Calculated properties

compound; system; method; remark; energy of the segregated solute minus that of the solute on a substitutional site in bulk CoSi2 [eV]
Ru substituted for Co at the Σ3 (112)[1-10] STGB in cubic fluorite-type CoSi2; solute on the Co site 3.2 Å away from the interface plane, boundary area of 1.04 nm² per solute atom; DFT (r2SCAN); not checked against measurements; -0.06